First-principles data

formula	system	method	remark	result
the reaction Rh(EtCp)(chd)* → Rh(EtCp)* + chd* on Rh(211) precovered with 7.9 NH per nm²	1.78 nm² cell, chd: 1,3-cyclohexadiene	harmonic transition-state theory on optB88-vdW//rev-vdW-DF2	the same calculation in rev-vdW-DF2 missed its lab check on clean surfaces' barriers; any barrier to entering the layer is left out; may be too fast, as any rise to the separated fragments isn't counted	log10 of the reactive sticking probability at 300 °C, assuming no blocking by the layer -3.7
Ir(hfac)(CO)2* → Ir(CF3C(O)CC(CF3)O)(CO)2* + H* on Ir(111) with 23.0 B atoms nm⁻² preadsorbed	1.61 nm² cell, hfac: hexafluoroacetylacetonate	harmonic transition-state theory on rev-vdW-DF2	this method missed its lab check on clean surfaces' barriers; the layer has a lower arrangement that the search missed; the surface itself rearranges; the layer rearranges into a higher form than its reference, and a lower one may exist; the search may have missed a lower arrangement of the layer; may be too fast, as any rise to the separated fragments isn't counted	log10 of the reaction probability per incident gas molecule at 300 °C 0.0
dissociation of adsorbed CH3CH2OH into adsorbed CH2CH2OH and H on Cl-precovered Ru(0001) (5.9 Cl atoms per nm²)	supercell area of 1.02 nm²	harmonic transition-state theory on optB88-vdW//rev-vdW-DF2	the same calculation in rev-vdW-DF2 missed its lab check on clean surfaces' barriers; the barrier may be too high, as the path starts above the reactants' lowest state; any barrier to entering the layer is left out	log10 of the reactive sticking probability at 300 °C, assuming no blocking by the layer -2.6
the reaction MoHCp(CO)3* → MoHCp(CO)2* + CO* on Mo(110) precovered with 1.7 (Cp) per nm²	1.75 nm² cell	harmonic transition-state theory on optB88-vdW//rev-vdW-DF2	the same calculation in rev-vdW-DF2 missed its lab check on clean surfaces' barriers; an earlier saddle may be higher; may be too fast, as any rise to the separated fragments isn't counted	log10 of the reactive sticking probability at 300 °C, assuming no blocking by the layer 0.0
reaction SiH3CH3* → SiH2CH3* + H* on Si-terminated CoSi2(111) precovered with 2.7 Me-amd per nm²	1.49 nm² cell, Me-amd: N,N'-dimethylacetamidinate	harmonic transition-state theory on rev-vdW-DF2	this method missed its lab check on clean surfaces' barriers; the layer has a lower arrangement that the search missed; counts from the reactant's rearranged layer; the top may be too high, as its layer is in a higher form than the reactant's	log10 of the reactive sticking probability at 300 °C, assuming no blocking by the layer -7.9
the reaction Ni(dmap)2* → Ni(dmap)* + dmap* on Ni/Si-terminated NiSi(111) precovered with 2.6 N(CH3)2 per nm²	1.54 nm² cell, dmap: 1-dimethylamino-2-propoxide	harmonic transition-state theory on RPBE//rev-vdW-DF2	the layer rearranges into a higher form than its reference, and a lower one may exist; any barrier to entering the layer is left out; may be too fast, as any rise to the separated fragments isn't counted	log10 of the reactive sticking probability at 300 °C, assuming no blocking by the layer -11.2
Al(CH3)2Cl(ads) → Al(CH3)Cl(ads) + CH3(ads) on the Al-terminated (100) surface of RuAl at a PF3 precoverage of 1.9 nm⁻²	supercell area of 1.07 nm²	harmonic transition-state theory on rev-vdW-DF2	this method missed its lab check on clean surfaces' barriers; the surface itself rearranges; may be too fast, as any rise to the separated fragments isn't counted	log10 of the reactive sticking probability at 300 °C, assuming no blocking by the layer 0.0
reaction TiBr4* → TiBr3* + Br* on Al-terminated γ-TiAl(110) precovered with 6.6 C2H5 per nm²	supercell area of 1.37 nm²	harmonic transition-state theory on rev-vdW-DF2	this method missed its lab check on clean surfaces' barriers; the barrier may be too high, as the path starts above the reactants' lowest state; the surface itself rearranges; the layer rearranges into a higher form than its reference, and a lower one may exist; may include a further rebuilding of the surface; may be too fast, as any rise to the separated fragments isn't counted	log10 of the reactive sticking probability at 300 °C, assuming no blocking by the layer -17.5